Computed values

Task: estimate the DFT (r2SCAN) result for a (0001) slab of trigonal nickel gold germanide Ni<sub>27</sub>Au<sub>14</sub>Ge<sub>10</sub> (P-3).
Answer: surface energy 0.7 J/m^2

Task: estimate the DFT (r2SCAN) result for a (101) slab of tetragonal Ca<sub>3</sub>Pt<sub>2</sub> intermetallic (P4/mbm).
Answer: surface energy 0.9 J/m^2

Q: What does r2SCAN+rVV10 give for the (11-1) surface of (CO2)(TeF6) (P2/m)?
A: The surface energy is 0.1 J/m^2.

Task: estimate the DFT (r2SCAN) result for a (100) slab of tetragonal cuprous aluminate (P4<sub>1</sub>2<sub>1</sub>2).
Answer: surface energy 1.0 J/m^2

Task: estimate the DFT (r2SCAN) result for a (010) slab of orthorhombic calcium cadmium oxide Ca<sub>2</sub>CdO<sub>3</sub> (Fddd).
Answer: surface energy 0.8 J/m^2

Task: estimate the DFT (r2SCAN) result for a (001) slab of tetragonal Zr<sub>4</sub>ON (I4<sub>1</sub>md).
Answer: surface energy 2.1 J/m^2

Task: estimate the DFT (r2SCAN) result for a (10-1) slab of monoclinic magnesium zinc oxide Mg<sub>2</sub>ZnO<sub>3</sub> (C2/m).
Answer: surface energy 1.0 J/m^2

Q: What does r2SCAN+U+rVV10 give for a (010) slab of orthorhombic CuSrO<sub>2</sub>?
A: The surface energy is 0.9 J/m^2.

Q: What does DFT (r2SCAN) give for the (100) surface of YAcO3 (Pnma)?
A: The surface energy is 1.1 J/m^2.

Task: estimate the r2SCAN+U+rVV10 result for the (17-2) surface of Na3Co7O14 (Cm).
Answer: surface energy 1.2 J/m^2

Q: What does DFT (r2SCAN) give for a (0001) slab of rhombohedral vanadium molybdenum rhenium nitride VMoReN<sub>3</sub> (R-3m)?
A: The surface energy is 1.7 J/m^2.

Q: What does DFT (r2SCAN) give for a (112) slab of tetragonal CoCu<sub>2</sub>Ga<sub>7</sub> intermetallic (P4/mnc) (spin-restricted)?
A: The surface energy is 0.8 J/m^2.

Q: What does DFT (r2SCAN) give for a (301) slab of orthorhombic holmium oxyfluoride (Pnma)?
A: The surface energy is 1.1 J/m^2.

Q: What does r2SCAN+rVV10 give for the (11-20) surface of InTe (R3m)?
A: The surface energy is 0.6 J/m^2.

Task: estimate the DFT (r2SCAN) result for a (10-10) slab of hexagonal barium gallium niobium oxide Ba<sub>2</sub>GaNbO<sub>6</sub> (P6<sub>3</sub>/mmc).
Answer: surface energy 1.2 J/m^2

Task: estimate the DFT (r2SCAN) result for the (10-12) surface of TiOs3Si2 (P-3m1).
Answer: surface energy 2.3 J/m^2